- Pt₄SSe₃Te₄, free-standing 2D crystal: GLLB-SC hole effective mass (harmonic mean over directions) 0.755 m0
- Al₁₀GaInN₁₂ (C2/m): mBJ hole effective mass (harmonic mean over directions) 0.781 m0
- O₈PbSnZr₂ (Cmm2): GGA-PBE hole effective mass (harmonic mean over directions) 1.813 m0
- PS₃Zn (C2/m), free-standing 2D crystal, 2-layer-thick film: BLYP+D3 hole effective mass (harmonic mean over directions) 0.473 m0